First-principles data

r2SCAN meta-GGA gives the Be–Mg complex (Be_Al–Mg_Al) in wurtzite AlN (minimum-energy configuration at every charge state) (remark: the pair may not be bound; not checked against measurements) a min eig(P_ij), elastic dipole tensor, q = -2, E_F − E_VBM = 0 (positive for expansion) of -11.2 eV, an intermediate principal component of the defect elastic dipole in charge state -2, Fermi energy at the valence-band maximum, positive for a defect that expands the host of 9.5 eV and a largest principal value of the elastic dipole tensor in charge state -2 with the Fermi level at the VBM (positive for lattice expansion) of 10.0 eV.